DFT results

formula, space group, system, method, remark, result
the gas-phase ion-pair formation e⁻ + LaMe → La⁺ + CH3⁻ + e⁻, -, -, B2GP-PLYP-D3(BJ)//ωB97X-D3(BJ), not checked against measurements; an atom's spin-orbit lowering may be too small, minimum energy thermochemically required for the reaction at 0 K 8.30 eV
amorphous In-Ga-Zn-O (In:Ga:Zn = 4:2:3), -, "In atom (bonded to 5 O at 2.06 to 2.28 Å), defect-free, quenched sample 3", r²SCAN with semicore states, "such values missed their lab check, which had only other elements; a learned potential made the glass", C_Q(¹¹⁵In) 346 MHz
neutral aqueous hydrolysis of Si(CH₃)(NH₂)₂–NHSiH₃ (a cluster mimicking SiCN) at the Si–N bond, -, "3 further explicit waters, in pure water, associative path", ωB97M-V/SMD//B3LYP-D4, this method missed its lab check; ωB97M-V's Si-N barriers are far below those from measured etch rates, in vacuo electronic energy contribution to the free energy of activation at 25 °C 27.1 kJ mol⁻¹; continuum solvation contribution to the Gibbs energy of activation at 25 °C -4.1 kJ mol⁻¹; ZPE contribution to ΔG‡ at 25 °C 8.0 kJ mol⁻¹; thermal contribution to the activation enthalpy (excluding zero-point energy) at 25 °C -1.9 kJ mol⁻¹; −TΔS‡ at 25 °C 47.5 kJ mol⁻¹
aqueous cleavage of the Si-O bond of Si(CH2NH2)(OH)2-OSiH3 (a cluster model of a low-k film or a silane's monolayer) by water, -, "3 further explicit waters, in pure water, associative path", PBE0-D3(BJ)/SMD//B3LYP-D4, this method missed its lab check, "ΔG of the reactant complex vs. separated reactants (25 °C) -27.8 kJ mol⁻¹; ΔG_TS1 referenced to the separate reactants (Si–O bond making and H transfer, T = 25 °C) 26.0 kJ mol⁻¹; G_rel of the intermediate (adduct, 25 °C, separated reactants as reference) -7.4 kJ mol⁻¹; free energy of the second transition state (Si–O bond breaking) relative to the isolated reactants at 25 °C 16.4 kJ mol⁻¹; Gibbs free energy of the product complex relative to the separated reactants at 25 °C -27.6 kJ mol⁻¹"
[MoO₂(PO₄)(OH)(H₂O)]²⁻(aq) + H₃PO₄(aq) ⇌ [MoO₂(HPO₄)(H₂PO₄)(OH)(H₂O)]²⁻(aq), -, "ligand, in any protonation state: phosphate", ωB97M-V/C-PCM//B3LYP-D4 with no outer waters, "not checked against measurements, and ωB97M-V/SMD's mean absolute error on binding constants is 8.1 log units", base-10 logarithm of the equilibrium constant at 25 °C 8.2
hydroxylated monoclinic HfO₂(1̄11) with terminal and bridging OH densities of 2.3 and 2.3 nm⁻² respectively, -, "band of the Zn-C stretch of CH2 bonded to C and Zn (one mode per cell) at the reacting site after the step O-H* + ZnEt2 → O-ZnEt* + C2H6, 1.3 nm² cell", rev-vdW-DF2, such values missed their lab check in r2SCAN+rVV10; the product may have lower forms, ω_harm 531 cm⁻¹
O₂* dissociation to 2 O* on CH₂CHCH₂/Rh(111) at a coverage of 3.0 CH₂CHCH₂/nm², -, 1.01 nm² cell, rev-vdW-DF2, -, "transition-state O–O bond length for the bond being broken 1.63 Å; ν‡ (magnitude of the imaginary frequency, fixed slab) 380 cm⁻¹; Bader charge on the adsorbate in the transition state (net) -0.96 e; ZPE(TS) − ZPE(reactant state) -0.03 eV"
ScGe₂ (scandium digermanide), Cmcm, "r2SCAN structure, axes c < a < b", r²SCAN + Boltzmann transport with a constant mean free path, this method missed its lab check; a component's sign depends on the scattering that is assumed; so anisotropic that a polycrystal's value can lie far from the mean, "ordinary Hall effect (OHE) coefficient in a weak a-axis magnetic field at 295 K (negative for electrons) 1.38 ×10⁻¹⁰ m³/C; ordinary Hall coefficient for B ∥ b and ωcτ ≪ 1 at 295 K (RH < 0 for electrons) 0.888 ×10⁻¹⁰ m³/C; 295 K low-field ordinary Hall coefficient (B along c, electrons negative, holes positive) 3.71 ×10⁻¹⁰ m³/C; direction-averaged ordinary low-field Hall coefficient RH at 295 K (negative for electrons) 1.99 ×10⁻¹⁰ m³/C"
neutral Be atom interacting with a neutral B atom in vacuum, -, "lowest electronic state found, spin-unrestricted", scalar-relativistic r²SCAN, -, S² expectation value at an internuclear distance of 0.25 Å 0.76; S² expectation value at an internuclear distance of 0.3 Å 0.76; S² expectation value at an internuclear distance of 0.35 Å 0.76; S² expectation value at an internuclear distance of 0.4 Å 0.76; S² expectation value at an internuclear distance of 0.45 Å 0.76; S² expectation value at an internuclear distance of 0.5 Å 0.76
the gas-phase ion-pair formation e⁻ + PhOMe → OPh⁻ + CH3⁺ + e⁻, -, parent molecule: anisole, r²SCAN-D4//ωB97X-D3(BJ), not checked against measurements, minimum energy thermochemically required for the reaction at 0 K 10.41 eV
O-site N dopant in a-Ga₂O₃, -, "at an O site originally bonded to Ga at 1.85 Å, Ga at 1.85 Å, Ga at 1.96 Å, Fermi level at the conduction band minimum, against ½N2 and ½O2", DFT-HSE06, "a learned potential made the glass; not checked against measurements, and a related check on crystals missed; one site in one model", ΔEf (charge +1) 6.56 eV; ΔEf (charge -1) 3.81 eV
4H-carborundum, -, "F interstitial defect complexed with a vacancy on the Si sublattice, 4H polytype, charge 0, spin 3/2, on the hexagonal site of Si, about Cs symmetry, nucleus: Si with 4 C at 1.84 to 1.89 Å, 1.84 Å from the atom with the most spin, mean of 5 alike", r²SCAN on HSE06 geometries, a state with opposed spins is lower; not HSE06's ground state; the isotropic part lacks core polarization, ²⁹Si a_iso 11.6 MHz; anisotropic part b of the silicon-29 hyperfine interaction (where A∥ = a + 2b) 0.14 MHz
OH-covered SiO₂ (101) surface (α-cristobalite model) with 4.9 (Si-O)3Si-OH groups per nm², -, "etch step (*CH2)(*O)2SiF + H2O(g) → (*O)2SiF(OH) + *CH3 (H2O breaking the Si-C back bond; CH2 in place of one of the site's O neighbours), 1.63 nm² cell", transition-state theory on RPBE//r²SCAN+rVV10, r2SCAN+rVV10 missed its lab check on barriers, "log10(rate/s⁻¹) per free site, from the gas at 1 Torr and 25 °C -40.3; log10(rate/s⁻¹) per free site, from the gas at 1 Torr and 250 °C -22.2; log10(rate/s⁻¹) per free site, from the gas at 1 Torr and 600 °C -12.5; log10 of the first-order rate constant in s⁻¹ for reaction of the adsorbed reactant at 25 °C -33.3; log10 of the first-order rate constant in s⁻¹ for reaction of the adsorbed reactant at 250 °C -13.8"
cubic diamond (carbon), -, "Cl on a lattice site, charge -2, spin 1/2, about Cs symmetry, nucleus: Cl with 3 C at 1.73 to 2.06 Å, part of the defect, 2.06 Å from the atom with the most spin", DFT-HSE06, the isotropic part lacks core polarization; in a test radical the isotropic part was over 25% off the all-electron value, a_iso(³⁵Cl) 279 MHz; ³⁵Cl dipolar hyperfine constant T (A∥ = a_iso + 2T) 36.6 MHz
Al(CH3CH(CH2)CH3)2(iPr-amd) adsorbed on Al-terminated θ-CuAl2(001), -, "iPr-amd: N,N'-diisopropylacetamidinate", rev-vdW-DF2, -, "zero-point energy change on adsorption (ΔZPE) -0.02 eV; net charge of the adsorbed species by Bader analysis -0.18 e; work-function difference between the surface with and without the adsorbate, one adsorbate per 1.83 nm² -0.16 eV; harmonic ν_max of the adsorbate 3019 cm⁻¹"
"lutetium-doped ZrO₂, antipolar orthorhombic phase (Pbca), 6.25% of cation sites doped, 1.56% of oxygen sites vacant as compensation", -, "stress-free, one quasi-random Zr30Lu2O63 cell", DFT-r2SCAN, not checked against measurements, pseudocubic short-axis length 5.057 Å; length of the middle pseudocubic axis 5.121 Å; length of the longest pseudocubic cell edge 5.275 Å